First-principles data

Compound	Symmetry	System	Method	Remark	Seebeck coefficient at 600 K (doping 1e+18 per cm³) [μV/K]	Seebeck coefficient at 600 K (doping 1e+19 per cm³) [μV/K]	Seebeck coefficient at 600 K (doping 1e+20 per cm³) [μV/K]	Seebeck coefficient at 600 K (doping 1e+21 per cm³) [μV/K]
AgTiO(AsO₄)	C2/c	hole transport	r²SCAN with spin–orbit coupling	The holes are so heavy that they may hop rather than move in bands, which the calculation assumes	798	599	401	200